{"formula": "amorphous In-Ga-Zn oxide (In:Ga:Zn = 1:4:1)", "case": "H atom (neighbours Ga at 1.74 Å (which has 4 O), Ga at 1.81 Å (4 O); nearest O at 2.44 and 2.44 Å) at an O vacancy holding one H (charge 0; as H on metal; the missing O was bonded to 3 Ga; nearest metals Ga at 1.8 Å, Ga at 2.0 Å, Ga at 2.3 Å, In at 2.9 Å and Zn at 3.1 Å)", "xc": "LAK on r²SCAN geometries", "remark": "not checked against measurements; a learned potential made the glass; the structure isn't a minimum in HSE06; this form is never the stable one in HSE06", "¹H isotropic hyperfine coupling constant [MHz]": 9.5, "¹H hyperfine interaction along the principal axis of weakest coupling [MHz]": 7.7, "middle eigenvalue of the ¹H hyperfine matrix (ordered by magnitude) [MHz]": 8.5, "largest-magnitude principal value of the ¹H hyperfine tensor [MHz]": 12.3}
{"formula": "PdAl", "sg": "P2_13", "case": "Al-on-Pd antisite defect (Al(Pd))", "xc": "RPBE + defect scattering theory", "remark": "not checked against measurements", "dilute-limit defect resistivity per at.% [μΩ cm per at.%]": 13.3}
{"formula": "BaTiO3 with the perovskite structure", "case": "(001) film at +2% biaxial strain, space group Amm2", "xc": "r²SCAN+rVV10", "remark": "not checked against measurements", "oxygen character of the valence-band-edge states": 0.99, "fraction of Ti character at the bottom of the conduction band": 0.91, "fraction of O character at the bottom of the conduction band": 0.08}
{"formula": "SnO2 (P42/mnm) with S on 3.12% of the O sites (1.7×10²¹ cm⁻³)", "case": "periodic array of neutral dopants, at the undoped r2SCAN lattice, site symmetry m, no spin-orbit coupling", "xc": "LAK on r²SCAN geometries", "remark": "not checked against measurements; another form is close in energy, and other methods may prefer it; the valence band edge is ill-defined", "theoretical mean energy of the in-gap impurity band above the valence band maximum [eV]": 0.31, "theoretical lower edge of the impurity band (IB) in the bandgap relative to E_V [eV]": 0.28, "theoretical high-energy edge of the impurity band in the forbidden gap, measured from the top of the valence band [eV]": 0.36, "fractional occupation of the impurity band in the band gap [%]": 100, "degree of localisation on S of the impurity band in the gap [%]": 45, "proportion of the impurity-induced gap states on the sulfur atom's nearest neighbours [%]": 3}
{"formula": "3C-carborundum", "case": "substitutional Mn impurity at the Si site (Mn(Si)), defect charge +1, spin moment 2 μ_B, concentration 1·10²⁰ cm⁻³, neglecting scattering by free electrons and holes", "xc": "HSE06 (partly with r²SCAN force constants) + T-matrix and Boltzmann transport", "remark": "the same calculation in r2SCAN missed its lab check on dopants that give free carriers; the defect's scattering is probably a little low; leaves out scattering by the defect's spin or reorientation; may not be converged in the phonon mesh; from a small supercell, whose images affect the defect strongly", "lattice contribution to the thermal conductivity at 200 K [W/m-K]": 431, "lattice contribution to the thermal conductivity at 400 K [W/m-K]": 214, "lattice contribution to the thermal conductivity at 600 K [W/m-K]": 149}
{"formula": "Ge-doped 4H-SiC (P6₃mc, 1.0×10²¹ cm⁻³, 2.08% of C sites substituted)", "case": "neutral dopant in a periodic supercell, quasi-cubic site with 4 Si neighbors, undoped r2SCAN lattice parameters, 3m site symmetry, without SOC", "xc": "TASK on r²SCAN geometries", "remark": "not checked against measurements; another form is close in energy, and other methods may prefer it", "conduction band velocity normalized to the undoped band's at the level one electron per dopant would reach (corrected for the dopant array's band folding)": 0.97, "spectral weight of the unfolded conduction band at the hypothetical E_F for n = N_dopant [%]": 94, "fraction of conduction-band weight on germanium at the level one electron per dopant would fill to [%]": 1.7, "contribution of the replaced host atom to the conduction band before doping, at the Fermi level for one electron per dopant [%]": 1.0}
{"formula": "MgAg2In", "sg": "Fm-3m", "xc": "r²SCAN", "remark": "not checked against measurements; the lattice has imaginary phonons at 295 K in one or more functionals", "S_F,open/S_F,total [%]": 91, "closed hole pocket share of the Fermi surface area [%]": 8}
{"formula": "otherwise hydrogen-terminated Si(001) 2x1 surface", "case": "reaction SiH3Cl(g) → SiH3* + Cl* (dissociative adsorption) at neighbouring atoms of two dimers in one row (bare Ge and bare Ge), in-plane supercell area 2.36 nm²", "xc": "HSE06-D3(BJ)//r²SCAN+rVV10", "remark": "not checked against measurements", "adsorption energy prior to reaction, negative for binding [eV]": -0.53, "reaction energy with the separated reactants as the zero of energy, to the product [eV]": -2.11}
{"formula": "MgAl2O4 spinel", "sg": "Fd-3m", "case": "Cl on O's site", "xc": "HSE06", "remark": "a further charge may be stable; this method missed its lab check", "upper limit of the stable charge-state range [e]": 1, "lowest stable net charge [e]": 0.00}
{"formula": "elemental silicon", "case": "substitutional Mg (Mg(Si)), charge 0, spin 1, about C3v symmetry, nucleus: Si with 4 Si at 2.35 to 2.36 Å, 5.81 Å from the atom with the most spin, mean of 6 alike", "xc": "HSE06", "remark": "the isotropic part lacks core polarization", "²⁹Si isotropic hf coupling (A_xx + A_yy + A_zz)/3 [MHz]": -2.90, "anisotropic HF interaction constant b for ²⁹Si (defined by A∥ = a + 2b) [MHz]": -1.13}
{"formula": "gas-phase dissociative ionization e⁻ + SiH2(OSiMe3) → SiH(OSiMe3)⁺ + H + 2 e⁻", "xc": "PBE0-D3(BJ)//ωB97X-D3(BJ)", "remark": "not checked against measurements", "0 K thermochemical threshold energy [eV]": 10.30}
{"formula": "dissociation of adsorbed SiBr3N(CH3)2 into adsorbed N(CH3)2 and SiBr3 on the Si-terminated (112) surface of tetragonal WSi2", "xc": "harmonic transition-state theory on r²SCAN+rVV10//rev-vdW-DF2", "remark": "the same calculation in rev-vdW-DF2 missed its lab check on barriers; the saddle is mainly another motion than the bond's breaking; further bonds break past the saddle", "log10 k_f(200 °C) in s⁻¹": 2.0, "log10 k_f(300 °C) in s⁻¹": 4.0, "log10 k_f(400 °C) in s⁻¹": 5.3, "log10 of the site-normalized backward rate constant in s⁻¹ at unit coverages, 300 °C": -7.5, "log10 of the probability of reaction per surface impingement from the gas at 300 °C": -5.7}